With DFT (r2SCAN), we obtain for the (110) surface of RuCuZn2 [Fm-3m] (6.2 Å film) (remark: doubtful: the average over energy may be far from the value at the Fermi level itself, and can even change the other way) an electronic DOS in a window of about ±0.2 eV centered on the Fermi energy of 0.682 states/eV per atom.